Calculated properties

Task: estimate the HSE06 result for Vac<sub>S</sub> in tetragonal Mg<sub>2</sub>CdZnS<sub>4</sub> [I-42m, #121].
Answer: trap level E<sub>t</sub> − E<sub>v</sub> (2+/0) 1.84 eV and trap depth E<sub>c</sub> − E<sub>t</sub> (2+/0) 1.61 eV